Simulation summary

| Formula | Space group | measured | Method | Remark | Result |
|---|---|---|---|---|---|
| CuInSi | I4mm, No. 107 | - | rev-vdW-DF2 | - | volumetric mass density 6.574 g/cc; mean nearest-neighbour distance 2.664 angstrom; unit-cell edge length a 2.983 angstrom; lattice parameter c 11.72 angstrom; average Si-site bond length (13 nearest neighbors) 2.945 angstrom |
| RuMoN2 | P-3m1 | - | PBEsol | - | volumetric mass density 9.653 g/cc; mean nearest-neighbour distance 2.143 angstrom; unit-cell edge length a 2.859 angstrom; lattice parameter c 5.468 angstrom; average Ru-site bond length (6 nearest neighbors) 2.143 angstrom |
| CuZnO2 | P3m1, No. 156 | - | PBEsol | doubtful | volumetric mass density 5.818 g/cc |
| Pb2TeS | Fmmm, No. 69 | - | r2SCAN | - | volumetric mass density 8.174 g/cc; mean nearest-neighbour distance 3.082 angstrom; unit-cell edge length a 7.774 angstrom; lattice constant b 10.56 angstrom; lattice parameter c 11.37 angstrom; first-shell ⟨d⟩ at the Pb site 3.394 angstrom |
| SnPbSi14 | P-42m, No. 111 | - | PBEsol | - | volumetric mass density 3.429 g/cc; mean nearest-neighbour distance 2.398 angstrom; unit-cell edge length a 5.584 angstrom; lattice parameter c 11.17 angstrom; average Pb-site bond length (4 nearest neighbors) 2.572 angstrom |
| BiRuAl2O6 | R3, No. 146 | - | PBE | - | volumetric mass density 7.050 g/cc; mean nearest-neighbour distance 1.953 angstrom; unit-cell edge length a 5.251 angstrom; lattice parameter c 13.61 angstrom; first-shell ⟨d⟩ at the Al site 1.928 angstrom |
| Sc2YN3 | Immm, No. 71 | - | PBEsol | - | volumetric mass density 4.998 g/cc; mean nearest-neighbour distance 2.253 angstrom; unit-cell edge length a 3.247 angstrom; lattice constant b 4.627 angstrom; lattice parameter c 9.768 angstrom; average Y-site bond length (6 nearest neighbors) 2.348 angstrom |
| CoPt2Fe | R-3m, No. 166 | - | PBEsol | doubtful | volumetric mass density 15.78 g/cc; mean nearest-neighbour distance 2.635 angstrom; lattice parameter c 25.72 angstrom; average Fe-site bond length (12 nearest neighbors) 2.665 angstrom |
| AuGa | P3m1, No. 156 | - | PBE | - | volumetric mass density 12.00 g/cc; mean nearest-neighbour distance 2.740 angstrom; unit-cell edge length a 3.208 angstrom; lattice parameter c 24.85 angstrom; first-shell ⟨d⟩ at the Ga site 2.833 angstrom |
| Ag2In | P63/mmc | - | PBE | - | volumetric mass density 9.266 g/cc; mean nearest-neighbour distance 2.836 angstrom; unit-cell edge length a 4.828 angstrom; lattice parameter c 5.870 angstrom; first-shell ⟨d⟩ at the Ag site 3.072 angstrom |
| Hf5SiN8 | R-3m, No. 166 | - | PBEsol | - | volumetric mass density 10.04 g/cc; mean nearest-neighbour distance 2.028 angstrom; unit-cell edge length a 6.311 angstrom; lattice parameter c 14.86 angstrom; first-shell ⟨d⟩ at the Hf site 2.130 angstrom |
| CuPt-ordered In2SbAs | - | - | PBE | - | volumetric mass density 5.359 g/cc; mean nearest-neighbour distance 2.730 angstrom; unit-cell edge length a 4.536 angstrom; lattice parameter c 22.24 angstrom; average Sb-site bond length (4 nearest neighbors) 2.833 angstrom |
| Al | Cmcm, No. 63 | Al (Fm-3m): density 2.7 g/cm³ (cast) | PBE | - | volumetric mass density 2.536 g/cc; mean nearest-neighbour distance 2.793 angstrom; unit-cell edge length a 2.804 angstrom; lattice constant b 8.918 angstrom; lattice parameter c 2.826 angstrom; shortest interatomic distance involving Al 2.793 angstrom |
| face-centered cubic Mo | - | Mo (cubic, Im-3m): density 10.2 g/cm³ | PBE | - | volumetric mass density 9.932 g/cc; mean nearest-neighbour distance 2.831 angstrom; unit-cell edge length a 4.004 angstrom; average Mo-site bond length (12 nearest neighbors) 2.831 angstrom |
| In8Te2Se3S3 | P3m1 | - | PBE+D3(BJ) | doubtful | volumetric mass density 5.313 g/cc |
| CoRuAl | F-43m | - | r2SCAN | - | volumetric mass density 6.649 g/cc; mean nearest-neighbour distance 2.475 angstrom; unit-cell edge length a 5.716 angstrom; average Ru-site bond length (8 nearest neighbors) 2.475 angstrom |